Calculated properties

crystal; symmetry; case; functional; calculated direct gap E_g,dir [eV]; strain-induced change in total energy [meV atom⁻¹]; uniaxial tensile stress (negative in compression) [GPa]
rhombohedral CdPb2SnTe4; R3m; +1% uniaxial strain along [0001]; HISS; 1.280; 0.215; 0.227